First-principles data

Crystal	Space group	Method	Average volume per atom [A^3/atom]
Ru9Pt	P-6m2, no. 187	PET-MAD-S 1.6 (machine-learned potential)	13.7
InGaAl2N4	Pm, no. 6	PET-MAD-S 1.6 (machine-learned potential)	11.9